Computed values

crystal; symmetry; method; volume per atom [Å³/atom]
ordered Sc0.25In0.25Al0.5N; Cm; DFT-LDA; 10.0